First-principles data

## orthorhombic Ca2CoNiIn4 [Amm2]
MACE-MPA-0 (machine-learned potential) results
lowest optical phonon at the zone centre (negative if imaginary): 67.30 cm⁻¹

## TiNbPt6 [P4/mmm]
OFR2 results
density of states within about 0.2 eV of the Fermi level: 1.048 states/eV per atom